DFT results

DFT-r2SCAN run on BaCdO2 (101) surface (Pnma, orthorhombic) finished: ionization potential = 3.1 eV
r2SCAN+rVV10 run on SrAg2GeS4 (I222), (100) surface finished: ionization potential = 5.5 eV
r2SCAN+rVV10 run on BaAl2Te4 (P4/nbm), (100) surface finished: ionization potential = 5.8 eV
r2SCAN+rVV10 run on Li2H4TeO6 (110) surface (C2/c, monoclinic) finished: ionization potential = 7.2 eV
DFT-r2SCAN run on Pt2In2O7 (110) surface (Fd-3m, cubic) finished: ionization potential = 6.2 eV